DFT results

r2SCAN on r2SCAN+rVV10 geometries predicts that a surface O atom (bonded to 2 Hf, and to Al of the adsorbate; 0.2 Å below the adsorbate-free surface's top heavy atom) beside the adsorbed product of the step O-H* + AlCl3 → O-AlCl2* + HCl on hydroxylated (001) surface of monoclinic HfO2 with 7.6 bridging OH groups per nm² (coverage 0.95 per nm²) (remark: the product may have lower forms) has an initial-state Bader charge of O (no core hole) of -1.42 e and a Q_Bader of O (final state, incl. core-hole charge) of -0.84 e.